Relaxed structures from a DFT study of Mo on Al's site in GaAlAs2 (P-4m2)

They can include metastable forms and reference structures, such as a clean host or a free molecule. Learned potentials proposed many of the starting structures, and made any amorphous part.

A periodic cell (Al11As24Ga12Mo, charge +2, net moment 1 μB), relaxed in HSE06:
48
Lattice="-4.0142 -8.0284 -5.6691 4.0142 -8.0284 5.6691 -8.0284 4.0142 5.6691" pbc="T T T"
Al -6.062 -6.018 -2.789
Mo -2.022 -6.013 -2.808
As -2.016 -8.033 -1.455
As -1.996 -3.992 -1.454
As -2.008 -12.046 -1.414
As -6.031 -8.04 -1.432
As -6.033 -3.99 -1.413
Ga -4.07 -8.021 0.029
Ga -8.054 -4.067 -0.028
Ga -4.052 -4.026 0.028
As -4.004 -10.038 1.408
As -0.017 -10.027 1.422
As -8.013 -6.031 1.421
As -4.003 -6.024 1.429
As -0.007 -6.015 1.442
As -4.018 -2.009 1.417
As -0.011 -1.999 1.418
As 0.005 -14.052 1.473
As -8.067 -2.008 1.479
Al -6.017 -10.031 2.809
Al -2.02 -10.019 2.837
Al -10.029 -6.054 2.788
Al -6.013 -6.024 2.834
Al -2.014 -2.021 2.836
Al -2.012 -6.022 2.854
Al -6 -2.023 2.87
As -6.021 -12.032 4.22
As -6.023 -8.039 4.226
As -6.014 -4.031 4.249
As -2.005 -4.017 4.245
As -6.009 0.004 4.231
As -2.007 -8.036 4.264
As 2.002 -8.022 4.26
Ga -8.01 -7.975 5.638
Ga -4.034 -7.982 5.637
Ga -0.003 -8.028 5.683
Ga -7.987 -3.989 5.689
Ga -4.001 -4.004 5.664
Ga -0.005 -4.014 5.668
Ga -7.977 -0.01 5.683
Ga -4.014 -0.015 5.674
As -3.998 -6.017 7.084
As 0.009 -6.02 7.083
As -4.017 -2.012 7.095
Al -6.013 -5.973 8.453
Al -1.993 -6.02 8.493
Al -6.012 -2.006 8.504
Ga -3.995 -4.05 11.299

A periodic cell (Al11As24Ga12Mo, charge +1, net moment 2 μB), relaxed in HSE06:
48
Lattice="-4.0142 -8.0284 -5.6691 4.0142 -8.0284 5.6691 -8.0284 4.0142 5.6691" pbc="T T T"
Al -6.032 -6.02 -2.812
Mo -2.006 -6.012 -2.804
As -2.002 -12.04 -1.419
As -6.029 -8.032 -1.431
As -2.014 -8.048 -1.415
As -6.034 -4.005 -1.422
As -2.013 -3.986 -1.405
Ga -4.013 -12.041 0
Ga -4.051 -8.028 0.02
Ga -8.049 -4.044 -0.014
Ga -4.051 -4.013 0.024
As 0.011 -14.05 1.427
As -4.016 -10.04 1.421
As -0.009 -10.032 1.426
As -8.021 -6.029 1.414
As -4.012 -6.021 1.425
As 0.002 -6.019 1.428
As -8.041 -2.006 1.418
As -4.026 -2.001 1.427
As -0.011 -2.001 1.42
Al -6.026 -10.035 2.826
Al -2.016 -10.025 2.839
Al -10.032 -6.039 2.8
Al -6.02 -6.019 2.834
Al -2.005 -6.016 2.839
Al -2.014 -2.014 2.839
Al -6.02 -2.011 2.86
As -6.026 -12.043 4.23
As -6.024 -8.03 4.231
As -2.006 -8.024 4.246
As -6.016 -4.021 4.248
As -2.003 -4.014 4.245
As -6.017 0.004 4.241
As 2.005 -8.029 4.251
Ga -4.023 -8.001 5.647
Ga -8.018 3.988 5.648
Ga -8.013 -7.996 5.654
Ga -0.004 -8.028 5.674
Ga -8.003 -4.006 5.682
Ga -4.005 -4.011 5.668
Ga -7.998 -0.002 5.681
Ga -4.015 -0.01 5.669
As -4 -6.021 7.083
As 0.011 -6.021 7.085
As -4.017 -2.009 7.088
Al -6.012 -6.001 8.469
Al -1.996 -6.023 8.497
Al -6.015 -2.005 8.503

A periodic cell (Al11As24Ga12Mo, net moment 1 μB), relaxed in HSE06:
48
Lattice="-4.0142 -8.0284 -5.6691 4.0142 -8.0284 5.6691 -8.0284 4.0142 5.6691" pbc="T T T"
Al -6.01 -6.021 -2.832
Mo -2.007 -6.013 -2.815
As -2.001 -12.034 -1.434
As -6.014 -8.023 -1.425
As -2.002 -8.032 -1.418
As -6.018 -4.013 -1.434
As -2.003 -4 -1.414
Ga -4.005 -12.039 -0.004
Ga -4.013 -8.032 0.016
Ga -8.025 -4.015 -0.015
Ga -4.02 -4.001 0.011
As 0.021 -14.052 1.419
As -4.015 -10.042 1.427
As 0.006 -10.044 1.424
As -8.023 -6.019 1.408
As -4.013 -6.013 1.423
As 0.012 -6.017 1.413
As -8.045 -2.007 1.416
As -4.023 -1.997 1.431
As -0.002 -1.994 1.427
Al -6.025 -10.038 2.831
Al -2.001 -10.034 2.831
Al -10.027 -6.016 2.814
Al -6.02 -6.017 2.829
Al -1.994 -6.011 2.822
Al -6.031 -2.004 2.842
Al -2.007 -2 2.838
As -6.022 -12.047 4.231
As -6.018 -8.026 4.23
As -1.993 -8.019 4.225
As 2.011 -8.035 4.238
As -6.02 -4.014 4.24
As -2 -4.01 4.24
As -6.023 0.004 4.239
Ga -4.001 -8.03 5.646
Ga -8.019 -8.022 5.655
Ga 0.004 -8.029 5.666
Ga -8.02 -4.026 5.674
Ga -4.01 -4.014 5.662
Ga -8.018 0.016 5.676
Ga -4.013 0.001 5.662
As -4.001 -6.028 7.073
As 0.014 -6.022 7.083
As -4.013 -2.007 7.081
Al -6.006 -6.021 8.48
Al -1.998 -6.022 8.494
Al -6.017 -2.006 8.499
Ga -4.008 -4.023 11.324

A periodic cell (Al11As24Ga12Mo, charge +3), relaxed in HSE06 with forces of up to 0.15 eV/Å left:
48
Lattice="-4.0142 -8.0284 -5.6691 4.0142 -8.0284 5.6691 -8.0284 4.0142 5.6691" pbc="T T T"
Al -6.07 -6.024 -2.775
Mo -2.022 -5.998 -2.8
As -2.011 -7.975 -1.47
As -1.995 -4.016 -1.452
As -2.007 -12.041 -1.407
As -6.039 -8.049 -1.439
As -6.036 -3.986 -1.428
Ga -4.104 -8.018 0.039
Ga -8.054 -4.108 -0.05
Ga -4.08 -4.036 0.033
As -4 -10.037 1.399
As -0.016 -10.014 1.433
As -8.012 -6.039 1.428
As -3.999 -6.025 1.432
As -4.042 -2.013 1.403
As -0.03 -2.004 1.434
As 0.054 -14.043 1.484
As -0.006 -6.013 1.454
As -8.139 -2.025 1.471
Al -6.011 -10.029 2.801
Al -2.027 -10.009 2.835
Al -10.029 -6.065 2.779
Al -6.011 -6.033 2.832
Al -2.043 -2.035 2.84
Al -2.015 -6.027 2.862
Al -6.007 -2.028 2.882
As -6.022 -12.027 4.216
As -6.025 -8.046 4.226
As -6.009 -4.041 4.242
As -2.01 -4.023 4.245
As -6.004 0.004 4.225
As -2.008 -8.04 4.269
As 1.998 -8.023 4.27
Ga -8.003 -7.94 5.632
Ga -4.036 -7.942 5.623
Ga -8.001 3.947 5.623
Ga -0.008 -8.024 5.684
Ga -7.951 -3.983 5.704
Ga -3.998 -4.004 5.665
Ga -0.01 -4.007 5.661
Ga -7.944 -0.018 5.699
Ga -4.016 -0.024 5.675
As -3.979 -6.01 7.092
As 0.028 -6.011 7.07
As -4.013 -2.015 7.094
Al -5.999 -5.962 8.442
Al -1.97 -6.019 8.492
Al -5.998 -2.004 8.505

A periodic cell (Al11As24Ga12Mo, charge -3), relaxed in HSE06:
48
Lattice="-4.0142 -8.0284 -5.6691 4.0142 -8.0284 5.6691 -8.0284 4.0142 5.6691" pbc="T T T"
Mo -2.328 -6.032 -3.062
Al -2.011 -9.928 -2.805
Al -5.964 -6.045 -2.775
As -2.012 -12.002 -1.481
As -1.984 -7.861 -1.504
As -1.985 -4.197 -1.517
As -5.988 -8.053 -1.367
As -5.981 -4.035 -1.389
Ga -3.971 -12.073 0.025
Ga -3.898 -8.053 0.008
Ga -0.067 -8.051 -0.004
Ga -8.031 -8.021 0.005
Ga -3.896 -4.015 -0.016
Ga -0.068 -3.994 -0.01
Ga -7.984 -3.95 0.05
As -0.271 -14.081 1.168
As 0 -10.084 1.409
As -8.03 -6.017 1.433
As -4.002 -6.021 1.431
As 0.029 -6.024 1.407
As -3.991 -2.012 1.444
As 0.015 -1.983 1.426
As -3.999 -10.07 1.453
As -8.148 -2.023 1.553
Al 1.989 -10.168 2.841
Al -6.013 -10.059 2.845
Al -6.005 -6.019 2.834
Al -1.973 -6.033 2.822
Al -6.043 -2.005 2.805
Al -1.981 -1.989 2.85
Al -1.977 -10.082 2.853
Al 1.999 -6.037 2.852
As -5.984 -12.075 4.236
As 2.007 -8.107 4.175
As -5.984 -8.032 4.226
As -1.966 -8.043 4.235
As -6.034 -4.012 4.248
As -1.977 -4.023 4.253
As -6.036 -0.014 4.253
Ga -8.014 -8.006 5.614
Ga -3.967 -8.132 5.703
Ga 0.049 -8.045 5.679
Ga -4.017 -4.042 5.662
As -4.028 -6.058 7.075
As 0.016 -6.052 7.132
As -4.013 -2.022 7.093
Al -2.022 -6.048 8.496
Ga -4.002 -4.086 11.271

A periodic cell (Al11As24Ga12Mo, charge -2, net moment 1 μB), relaxed in HSE06 with forces of up to 0.14 eV/Å left:
48
Lattice="-4.0142 -8.0284 -5.6691 4.0142 -8.0284 5.6691 -8.0284 4.0142 5.6691" pbc="T T T"
Al -1.976 -9.967 -2.783
Al -6.021 -6.027 -2.833
As -2.004 -12.024 -1.444
As -5.982 -8.021 -1.399
As -1.955 -7.923 -1.441
As -1.958 -4.114 -1.446
As -5.981 -4.026 -1.423
Ga -3.994 -12.045 0.014
Ga -0.002 -12.049 -0.004
Ga -0.008 -8.058 0.013
Ga -8.007 -8.011 0.004
Ga -3.926 -8.035 0.008
Ga -7.971 -3.986 0.027
Ga -3.933 -3.995 -0.01
Ga -0.012 -3.978 0.011
As -0.089 -14.059 1.371
As -4.006 -10.051 1.45
As 0.024 -10.07 1.444
As -8.009 -6.018 1.442
As -3.994 -6.007 1.424
As 0.03 -6.016 1.406
As -3.97 -1.993 1.447
As 0.054 -1.975 1.444
As -8.004 -2.016 1.477
Mo -10.101 -2.001 2.724
Al -1.981 -10.053 2.846
Al -5.991 -6.021 2.846
Al -1.971 -6.01 2.817
Al 2.009 -6.023 2.842
Al -5.993 -1.997 2.835
Al -1.957 -1.979 2.841
Al 2.016 -10.106 2.874
Al -6.01 -10.046 2.857
As 2.017 -8.053 4.22
As -1.971 -8.017 4.225
As -1.987 -4.004 4.245
As -5.996 -12.05 4.265
As -6.001 -8.029 4.253
As -6.005 -4.01 4.252
As -6.012 0.004 4.258
Ga -3.965 -8.077 5.686
Ga 0.028 -8.029 5.678
Ga -4.002 -4.026 5.677
As -4.021 -6.038 7.092
As -0.019 -6.025 7.106
As -4 -2.003 7.094
Al -2.022 -6.02 8.517
Ga -4.013 -4.02 11.332

A periodic cell (Al11As24Ga12Mo, charge -1, net moment 2 μB), relaxed in HSE06:
48
Lattice="-4.0142 -8.0284 -5.6691 4.0142 -8.0284 5.6691 -8.0284 4.0142 5.6691" pbc="T T T"
Mo -2.11 -6.022 -2.905
Al -6.069 -6.022 -2.827
As -2.027 -12.018 -1.451
As -6.005 -8.023 -1.411
As -1.965 -7.988 -1.429
As -1.978 -4.054 -1.436
As -6.015 -4.015 -1.428
Ga -4.015 -12.041 0.006
Ga -0.025 -12.038 -0.023
Ga -8.021 -8.022 0.004
Ga -3.969 -8.027 0
Ga 0.003 -8.045 0.008
Ga -7.998 -3.982 0.03
Ga -3.981 -4.003 -0.013
Ga -0.005 -3.989 0.004
As -0.142 -14.043 1.369
As -0.007 -10.058 1.425
As -4.024 -10.039 1.433
As -8.014 -6.018 1.428
As -4.011 -6.01 1.424
As 0.012 -6.015 1.413
As -3.986 -2.002 1.429
As 0.02 -1.978 1.428
As -8.01 -2.014 1.496
Al 1.993 -10.075 2.833
Al -2.007 -10.042 2.836
Al -10.022 -5.979 2.836
Al -6.007 -6.025 2.845
Al -1.993 -6.015 2.824
Al 2.002 -6.019 2.834
Al -5.99 -2.004 2.839
Al -1.983 -1.988 2.836
Al -6.026 -10.042 2.85
As -2.001 -8.024 4.229
As 1.994 -8.049 4.22
As -6.012 -4.013 4.248
As -2.004 -4.006 4.239
As -6.013 -12.046 4.262
As -6.016 -8.033 4.255
As -6.018 0 4.251
Ga -3.99 -8.075 5.692
Ga 0.001 -8.031 5.671
Ga 3.995 -8.024 5.652
Ga -4.011 -4.027 5.674
As -4.03 -6.038 7.09
As -0.043 -6.024 7.095
As -4.012 -2.01 7.091
Al -2.036 -6.019 8.515

A periodic cell (Al11As24Ga12Mo, charge -1), relaxed in HSE06 with forces of up to 0.11 eV/Å left:
48
Lattice="-4.0142 -8.0284 -5.6691 4.0142 -8.0284 5.6691 -8.0284 4.0142 5.6691" pbc="T T T"
Al -2.008 -10.02 -2.824
Al -6.012 -6.022 -2.844
Mo -2.02 -6.016 -2.84
As -2.014 -12.043 -1.434
As -6.014 -8.021 -1.415
As -2.009 -8.007 -1.429
As -6.014 -4.018 -1.427
As -2.004 -4.03 -1.426
Ga -0.006 -12.057 -0.006
Ga -4.014 -12.041 0.003
Ga -0.02 -8.052 0.001
Ga -8.028 -8.021 0
Ga -3.991 -8.04 0.015
Ga -8.015 -3.997 0.003
Ga -3.996 -3.998 0.007
Ga -0.014 -3.987 -0.001
As 0.011 -14.057 1.425
As 0.002 -10.055 1.428
As -4.023 -10.047 1.441
As -8.032 -6.017 1.42
As -4.02 -6.015 1.422
As -0.002 -6.016 1.402
As -8.047 -2.009 1.44
As -4.012 -1.993 1.437
As 0.005 -1.99 1.426
Al -2.001 -10.04 2.839
Al 2.008 -10.048 2.843
Al -6.023 -6.017 2.835
Al -2 -6.011 2.818
Al 1.993 -6.02 2.826
Al -6.027 -2.002 2.833
Al -1.997 -1.995 2.842
Al -6.028 -10.042 2.85
As -6.024 -12.053 4.243
As -6.023 -8.022 4.237
As -2.003 -8.015 4.225
As 2.005 -8.026 4.234
As -6.026 -4.012 4.248
As -2.01 -4.012 4.244
As -6.026 0.004 4.247
Ga -4.001 -8.052 5.667
Ga -0.001 -8.029 5.665
Ga 4.007 -8.022 5.664
Ga -4.02 -4.018 5.673
As -4.018 -6.031 7.083
As -0.003 -6.024 7.089
As -4.014 -2.006 7.091
Al -2.014 -6.022 8.502

A periodic cell (Al11As24Ga12Mo, charge +2, net moment 1 μB), relaxed in DD-RSH-CAM:
48
Lattice="-4.0142 -8.0284 -5.6691 4.0142 -8.0284 5.6691 -8.0284 4.0142 5.6691" pbc="T T T"
Al -6.054 -6.018 -2.805
Mo -2.024 -6.012 -2.821
As -2.008 -12.047 -1.412
As -6.027 -8.038 -1.422
As -2.008 -8.044 -1.418
As -6.029 -3.996 -1.419
As -2 -3.986 -1.417
Ga -4.015 -12.036 0.003
Ga -4.048 -8.023 0.017
Ga -8.044 -4.048 -0.03
Ga -4.042 -4.02 0.016
As -0.019 -14.057 1.44
As -4.012 -10.033 1.43
As -0.006 -10.032 1.437
As -8.026 -6.027 1.431
As -4.009 -6.021 1.435
As 0.006 -6.024 1.444
As -8.036 -2.007 1.435
As -4.015 -2.01 1.422
As -0.006 -2.009 1.437
Al -6.018 -10.032 2.818
Al -2.013 -10.025 2.827
Al -10.032 -6.041 2.815
Al -6.02 -6.022 2.823
Al -2.004 -6.017 2.83
Al 2.012 -6.017 2.843
Al -6.005 -2.015 2.844
Al -2.014 -2.011 2.829
As -6.027 -12.041 4.226
As -6.025 -8.03 4.229
As -2.001 -8.03 4.249
As -6.017 -4.025 4.241
As -2.001 -4.017 4.249
As -6.016 -0.002 4.233
As 2.004 -8.025 4.256
Ga -8.016 -7.991 5.645
Ga -4.021 -7.997 5.632
Ga -8.017 3.984 5.64
Ga 0 -8.025 5.674
Ga -7.997 -4.003 5.68
Ga -4.007 -3.999 5.65
Ga -7.994 -0.008 5.679
Ga -4.018 -0.006 5.66
As -4.009 -6.019 7.091
As 0.001 -6.022 7.095
As -4.016 -2.011 7.11
Al -6.016 -5.991 8.477
Al -2.006 -6.02 8.488

A periodic cell (Al11As24Ga12Mo, charge +1, net moment 2 μB), relaxed in DD-RSH-CAM:
48
Lattice="-4.0142 -8.0284 -5.6691 4.0142 -8.0284 5.6691 -8.0284 4.0142 5.6691" pbc="T T T"
Al -6.034 -6.02 -2.812
Mo -2.004 -6.011 -2.801
As -1.999 -12.041 -1.423
As -2.015 -8.053 -1.421
As -6.026 -8.032 -1.436
As -6.037 -4.005 -1.428
As -2.012 -3.981 -1.409
Ga -4.013 -12.039 -0.002
Ga -4.05 -8.029 0.021
Ga -8.049 -4.045 -0.012
Ga -4.052 -4.012 0.021
As 0.009 -14.052 1.436
As -4.015 -10.041 1.429
As -0.009 -10.03 1.429
As -8.02 -6.031 1.422
As -4.011 -6.019 1.427
As 0.002 -6.021 1.437
As -8.039 -2.004 1.421
As -4.025 -2.004 1.435
As -0.011 -1.998 1.423
Al -6.028 -10.035 2.826
Al -2.014 -10.025 2.839
Al -10.034 -6.042 2.799
Al -6.018 -6.019 2.834
Al -2.007 -6.016 2.839
Al -2.012 -2.013 2.839
Al -6.021 -2.012 2.861
As -6.024 -12.042 4.225
As -6.026 -8.03 4.225
As -2.004 -8.024 4.242
As 2.003 -8.028 4.246
As -6.015 -4.021 4.244
As -2.005 -4.014 4.239
As -6.02 0.005 4.234
Ga -4.024 -8 5.646
Ga -8.018 3.992 5.647
Ga -8.012 -7.999 5.656
Ga -0.003 -8.03 5.676
Ga -8.004 -4.004 5.68
Ga -4.004 -4.013 5.67
Ga -7.998 -0.004 5.683
Ga -4.015 -0.008 5.666
As -4 -6.023 7.091
As 0.011 -6.019 7.086
As -4.018 -2.008 7.09
Al -6.014 -5.999 8.469
Al -1.993 -6.022 8.498
Al -6.013 -2.005 8.503

A periodic cell (Al11As24Ga12Mo, net moment 1 μB), relaxed in DD-RSH-CAM:
48
Lattice="-4.0142 -8.0284 -5.6691 4.0142 -8.0284 5.6691 -8.0284 4.0142 5.6691" pbc="T T T"
Al -6.012 -6.021 -2.833
Mo -2.006 -6.012 -2.812
As -1.998 -12.034 -1.439
As -6.012 -8.022 -1.43
As -2.003 -8.034 -1.423
As -6.019 -4.013 -1.441
As -2.001 -3.998 -1.417
Ga -4.005 -12.037 -0.006
Ga -4.013 -8.034 0.016
Ga -8.023 -4.016 -0.013
Ga -4.021 -3.998 0.009
As 0.02 -14.054 1.426
As -4.016 -10.044 1.436
As 0.006 -10.043 1.427
As -8.022 -6.021 1.417
As -4.013 -6.011 1.425
As 0.012 -6.019 1.42
As -8.045 -2.006 1.419
As -4.023 -1.998 1.44
As -0.002 -1.992 1.43
Al -6.027 -10.038 2.832
Al -1.999 -10.034 2.832
Al -10.029 -6.018 2.815
Al -6.018 -6.017 2.829
Al -1.996 -6.011 2.822
Al -6.034 -2.005 2.842
Al -2.006 -2 2.839
As -6.019 -12.047 4.227
As -6.021 -8.026 4.225
As -1.991 -8.019 4.22
As 2.009 -8.033 4.232
As -6.018 -4.014 4.235
As -2.002 -4.01 4.234
As -6.025 0.004 4.233
Ga -4.002 -8.029 5.645
Ga -8.019 -8.024 5.657
Ga 0.004 -8.031 5.667
Ga -8.02 -4.025 5.672
Ga -4.009 -4.017 5.664
Ga -8.018 0.014 5.677
Ga -4.013 0.003 5.659
As -4.001 -6.031 7.082
As 0.013 -6.02 7.085
As -4.013 -2.005 7.083
Al -6.007 -6.02 8.481
Al -1.996 -6.022 8.494
Al -6.015 -2.005 8.498
Ga -4.009 -4.021 11.322

A periodic cell (Al11As24Ga12Mo, charge -1), relaxed in DD-RSH-CAM:
48
Lattice="-4.0142 -8.0284 -5.6691 4.0142 -8.0284 5.6691 -8.0284 4.0142 5.6691" pbc="T T T"
Al -1.991 -10.016 -2.807
Al -5.999 -6.025 -2.841
Mo -2.005 -6.014 -2.825
As -1.994 -12.04 -1.429
As -5.996 -8.019 -1.412
As -1.992 -8.006 -1.416
As -6 -4.024 -1.43
As -1.982 -4.035 -1.41
Ga -3.997 -12.045 0.01
Ga -0.003 -8.051 0.015
Ga -8.017 -8.02 0.001
Ga -3.977 -8.043 0.028
Ga -12.038 -4.013 0
Ga -7.998 -4 0.009
Ga -3.984 -3.993 0.014
Ga 0.004 -3.99 0.017
As 0.023 -14.067 1.438
As 0.024 -10.054 1.442
As -8.021 -6.02 1.433
As -4.007 -6.01 1.433
As 0.018 -6.019 1.425
As -8.034 -2.009 1.447
As 0.027 -1.989 1.444
As -4.011 -10.055 1.458
As -3.998 -1.995 1.459
Al -1.983 -10.044 2.845
Al -6.011 -6.018 2.842
Al -1.986 -6.011 2.828
Al 2.012 -6.021 2.843
Al -6.02 -2.005 2.838
Al -1.978 -1.992 2.85
Al -6.021 -10.043 2.855
As -6.008 -12.05 4.249
As -6.014 -8.025 4.242
As -1.979 -8.019 4.226
As 2.016 -8.036 4.232
As -1.995 -4.009 4.245
As -6.017 0.002 4.246
As -6.012 -4.014 4.251
Ga -3.984 -8.054 5.666
Ga -8.019 -8.048 5.679
Ga 0.018 -8.033 5.678
Ga -4.006 -4.023 5.679
As -4.008 -6.038 7.093
As 0.004 -6.025 7.105
As -4.006 -2.004 7.098
Al -6.002 -6.046 8.526
Al -2.006 -6.021 8.511

A periodic cell (Al11As24Ga12Mo, charge +3), relaxed in DD-RSH-CAM with forces of up to 0.18 eV/Å left:
48
Lattice="-4.0142 -8.0284 -5.6691 4.0142 -8.0284 5.6691 -8.0284 4.0142 5.6691" pbc="T T T"
Al -6.072 -6.023 -2.773
Mo -2.023 -5.996 -2.798
As -2.012 -7.975 -1.482
As -1.991 -4.015 -1.463
As -2.004 -12.042 -1.411
As -6.036 -8.049 -1.444
As -6.035 -3.985 -1.433
Ga -4.099 -8.018 0.037
Ga -8.053 -4.104 -0.046
Ga -4.076 -4.036 0.028
As -3.999 -10.038 1.406
As -0.017 -10.014 1.436
As -8.011 -6.038 1.436
As -3.998 -6.023 1.435
As -4.042 -2.016 1.409
As -0.031 -2 1.437
As 0.053 -14.045 1.497
As -0.007 -6.015 1.463
As -8.141 -2.023 1.481
Al -6.012 -10.03 2.8
Al -2.026 -10.009 2.836
Al -10.031 -6.068 2.778
Al -6.008 -6.034 2.832
Al -2.042 -2.035 2.84
Al -2.016 -6.029 2.863
Al -6.008 -2.029 2.882
As -6.02 -12.026 4.21
As -6.027 -8.047 4.22
As -6.011 -4.043 4.236
As -2.013 -4.023 4.239
As -6.007 0.005 4.218
As -2.007 -8.04 4.266
As 1.997 -8.021 4.266
Ga -8.002 -7.946 5.636
Ga -4.037 -7.947 5.624
Ga -8 3.954 5.623
Ga -0.008 -8.026 5.685
Ga -7.957 -3.981 5.702
Ga -4 -4.007 5.666
Ga -0.011 -4.005 5.659
Ga -7.946 -0.02 5.701
Ga -4.016 -0.022 5.673
As -3.977 -6.015 7.1
As 0.029 -6.008 7.072
As -4.013 -2.014 7.096
Al -6 -5.96 8.441
Al -1.967 -6.018 8.492
Al -5.997 -2.004 8.505

A periodic cell (Al11As24Ga12Mo, charge -3), relaxed in DD-RSH-CAM:
48
Lattice="-4.0142 -8.0284 -5.6691 4.0142 -8.0284 5.6691 -8.0284 4.0142 5.6691" pbc="T T T"
Mo -2.325 -6.031 -3.057
Al -2.011 -9.927 -2.802
Al -5.966 -6.044 -2.775
As -2.014 -12.003 -1.489
As -1.981 -7.861 -1.504
As -1.98 -4.196 -1.516
As -5.988 -8.053 -1.373
As -5.98 -4.035 -1.393
Ga -3.971 -12.073 0.026
Ga -3.898 -8.054 0.007
Ga -0.062 -8.053 -0.003
Ga -8.031 -8.021 0.005
Ga -3.895 -4.013 -0.016
Ga -0.063 -3.993 -0.008
Ga -7.983 -3.949 0.049
As -0.268 -14.081 1.177
As -0.002 -10.085 1.414
As -8.032 -6.016 1.438
As -4.002 -6.021 1.434
As 0.029 -6.025 1.41
As -3.992 -2.014 1.45
As 0.014 -1.982 1.432
As -4 -10.068 1.457
As -8.15 -2.024 1.557
Al 1.987 -10.169 2.844
Al -6.013 -10.059 2.845
Al -6.006 -6.019 2.833
Al -1.974 -6.032 2.821
Al -6.046 -2.006 2.804
Al -1.979 -10.08 2.854
Al 2.001 -6.037 2.85
Al -1.984 -1.991 2.85
As -5.982 -12.076 4.23
As 2.006 -8.107 4.167
As -5.982 -8.032 4.221
As -1.966 -8.041 4.23
As -6.033 -4.012 4.242
As -1.977 -4.024 4.248
As -6.036 -0.014 4.248
Ga -8.016 -8.008 5.609
Ga -3.966 -8.135 5.702
Ga 0.05 -8.045 5.679
Ga -4.016 -4.042 5.662
As -4.032 -6.061 7.079
As 0.014 -6.052 7.139
As -4.011 -2.022 7.098
Al -2.025 -6.048 8.495
Ga -4.003 -4.084 11.268

A periodic cell (Al11As24Ga12Mo, charge -2, net moment 5 μB), relaxed in DD-RSH-CAM with forces of up to 0.15 eV/Å left:
48
Lattice="-4.0142 -8.0284 -5.6691 4.0142 -8.0284 5.6691 -8.0284 4.0142 5.6691" pbc="T T T"
Al -1.976 -9.967 -2.781
Al -6.025 -6.028 -2.834
As -2.003 -12.024 -1.45
As -5.979 -8.021 -1.404
As -1.955 -7.925 -1.443
As -1.956 -4.113 -1.447
As -5.983 -4.026 -1.429
Ga -0.003 -12.052 -0.005
Ga -3.994 -12.043 0.013
Ga -0.006 -8.058 0.012
Ga -8.008 -8.008 0.002
Ga -3.926 -8.037 0.008
Ga -7.969 -3.986 0.029
Ga -3.934 -3.992 -0.013
Ga -0.01 -3.979 0.013
As -0.091 -14.06 1.378
As 0.023 -10.069 1.447
As -8.009 -6.019 1.45
As -3.995 -6.005 1.425
As 0.03 -6.018 1.412
As 0.056 -1.973 1.447
As -4.007 -10.05 1.457
As -8.005 -2.014 1.481
As -3.968 -1.997 1.454
Mo -10.102 -2.001 2.724
Al -1.98 -10.051 2.846
Al -5.989 -6.02 2.846
Al -1.973 -6.009 2.817
Al 2.012 -6.022 2.842
Al -5.994 -1.997 2.833
Al -1.954 -1.979 2.842
Al 2.014 -10.106 2.877
Al -6.013 -10.047 2.859
As 2.015 -8.052 4.213
As -6.002 -8.029 4.248
As -1.969 -8.015 4.219
As -6.002 -4.009 4.247
As -1.989 -4.004 4.239
As -5.993 -12.05 4.262
As -6.014 0.003 4.252
Ga -3.964 -8.077 5.684
Ga 0.028 -8.032 5.679
Ga -4.001 -4.03 5.679
As -4.023 -6.043 7.099
As -0.022 -6.024 7.109
As -4 -2.001 7.095
Al -2.023 -6.02 8.517
Ga -4.014 -4.017 11.329

A periodic cell (Al11As24Ga12Mo, charge -1, net moment 2 μB), relaxed in DD-RSH-CAM:
48
Lattice="-4.0142 -8.0284 -5.6691 4.0142 -8.0284 5.6691 -8.0284 4.0142 5.6691" pbc="T T T"
Mo -2.116 -6.022 -2.912
Al -6.079 -6.022 -2.826
As -2.026 -12.018 -1.457
As -6.002 -8.022 -1.415
As -1.962 -7.988 -1.434
As -1.974 -4.054 -1.44
As -6.018 -4.014 -1.434
Ga -4.015 -12.039 0.005
Ga -0.025 -12.037 -0.023
Ga -8.021 -8.02 0.002
Ga -3.966 -8.028 0
Ga 0.006 -8.045 0.007
Ga -7.996 -3.982 0.034
Ga -3.98 -4.002 -0.017
Ga -0.002 -3.991 0.006
As -0.157 -14.043 1.372
As -0.007 -10.056 1.43
As -4.025 -10.039 1.44
As -8.014 -6.02 1.437
As -4.012 -6.007 1.426
As 0.012 -6.017 1.421
As -3.982 -2.005 1.435
As 0.021 -1.977 1.431
As -8.008 -2.014 1.505
Al 1.991 -10.075 2.835
Al -2.006 -10.041 2.836
Al -10.022 -5.979 2.838
Al -6.005 -6.025 2.846
Al -1.996 -6.016 2.823
Al 2.005 -6.019 2.833
Al -5.986 -2.005 2.838
Al -1.979 -1.988 2.837
Al -6.028 -10.042 2.851
As -2 -8.023 4.225
As 1.992 -8.047 4.214
As -6.008 -4.013 4.243
As -2.005 -4.006 4.233
As -6.019 0 4.244
As -6.009 -12.045 4.259
As -6.016 -8.033 4.251
Ga 3.995 -8.023 5.649
Ga -3.989 -8.077 5.693
Ga 0.001 -8.033 5.671
Ga -4.01 -4.03 5.676
As -4.032 -6.041 7.098
As -0.049 -6.022 7.096
As -4.012 -2.008 7.093
Al -2.037 -6.018 8.516
